Computed values

Formula, Symmetry, System, Functional, r2SCAN energy change on adsorption of H2 without dissociation [eV]
In5Y3(111) surface, Cmcm, -, r²SCAN, -0.22
Zn2HgMgS4(110) surface, I-4, -, r²SCAN, -0.10
Sc4GeN3, P63/mmc, (21-30) surface, r²SCAN, -0.24
Y4AsSe3(001) surface, I4/mmm, -, r²SCAN, -0.14
corundum-type In2O3(01-12) surface, -, -, r²SCAN, -0.12
LaMg6Ga2, P4/mmm, (112) surface, r²SCAN, -0.14
Th3CoTe2(10-1) surface, C2/m, -, r²SCAN, -0.30
CuTb3GeSe7(10-10) surface, P6_3, -, r²SCAN, -0.21
LiGeTe2(100) surface, P-1, -, r²SCAN, -0.09
In6ReO12, R-3, (0001) surface, r²SCAN, -0.06
AlGaNiO4(001) surface, Imma, -, r²SCAN, -0.36
TaTi4N4(310) surface, I4/m, -, r²SCAN, -0.43